Calculated properties

elementary step CCHCHCHCH(C)O* + O* → CCHCCHCH(C)O* + OH* on Ru(10-15) | r²SCAN+rVV10//rev-vdW-DF2 (remark: the same calculation in rev-vdW-DF2 missed its lab check; a much lower path may exist) | activation barrier from the separately adsorbed reactants: 2.18 eV